Computed values

When Li in an interstitial position in ordered GeSe₀.₂₅S₀.₇₅ (No. 2) (an ordered alloy) is calculated with r2SCAN+rVV10, the nearest-neighbor Li-S distance (charge state +1) is 2.32 Å. We ran a collision-limit estimate on PBE0-D3(BJ) on the gas-phase reaction MgCp(SiH3) → MgCp + SiH3 (remark: not checked against measurements) and found that its common logarithm of an upper bound on the high-pressure-limit rate constant in s⁻¹ at 200 °C is -9.9, its common logarithm of an upper bound on the high-pressure-limit rate constant in s⁻¹ at 300 °C is -5.1 and its common logarithm of an upper bound on the high-pressure-limit rate constant in s⁻¹ at 400 °C is -1.7. We ran LAK on r2SCAN geometries on Zn₂SnO₄ (P₄₁₂₂) with a 6.25% Si fraction on the Sn sublattice (7.7×10²⁰ cm⁻³) (periodic array of neutral dopants, at the undoped r2SCAN lattice, no spin-orbit coupling) (remark: not checked against measurements) and found that its calculated intrinsic band gap of the host material is 2.267 eV. We ran rev-vdW-DF2 on r2SCAN+rVV10 geometries on the reaction Ge-Se + HF → Ge-F + H-Se of one molecule with one Ge-Se bond in GeSe (amorphous) (at one 2.4 Å bond picked as typical, with the attacked Ge bonded to 2 Se and 2 Ge, and the leaving Se to 2 Ge at an angle of 96° to the bond) (remark: not checked against measurements; a learned potential made the glass) and found that its initial-state energy (molecule next to the bond) referenced to the free gas and the bare glass is -0.29 eV. When the reaction Si-H + HBr → Si-Br + H2 of one molecule with one Si-H bond in amorphous Si:H at 10 at.% H concentration (cell composition H₁₂Si₁₀₈) (lowest found in a search over such bonds) is calculated with r2SCAN+rVV10 (remark: this method missed its lab check on reaction energies; a learned potential made the glass; some cells of the glass have a lower form), the energy change on reaction (starting from the free gas and the empty glass, by-product lost to the gas phase, negative if energetically favoured) is -0.99 eV. When an ordered monolayer of the aminosilane C16H34F3NSi (O-H* + R-SiMe2(NMe2) → O-SiMe2R* + HNMe2, R = 12,12,12-trifluorododecyl) on 4H-SiC(0001):OH, with a 1:1 ratio of OH to top-layer Si atoms (2.44 molecules per nm², 1 per cell) is calculated with rev-vdW-DF2 (remark: this kind of calculation missed its lab check; on the hexagonally stacked one of this polytype's two terraces; such tilts were far too large), the polar angle of the tail axis measured from the substrate normal is 62 degrees. We ran r2SCAN on r2SCAN+rVV10 geometries on a free-standing (011) slab of nonpolar orthorhombic (Pbcn) ZrO₂ with 8 cation layers (indexed on a 5.0 × 5.6 × 5.2 Å cell, bare) (remark: not checked against measurements; the Pbcn crystal isn't quite a minimum; it may have no barrier to the lower form; only metastable) and found that its surface energy γ (mean of both faces) is 1.71 J/m^2. We ran r2SCAN molecular dynamics on the Se recoil in WSe₂ (2H polytype, bonded to 3 W, 150-atom cell at 0 K, at r2SCAN+rVV10's lattice, kicked about 3° off [0001], 47° from pointing at a bonded neighbour, on a line that passes 0.2 Å from the Se atom 3.3 Å ahead) and found that its maximum kinetic energy of any atom other than the PKA at a recoil energy of 39.1 eV is 18.8 eV and its maximum kinetic energy of any atom other than the PKA at a recoil energy of 42.8 eV is 22.7 eV.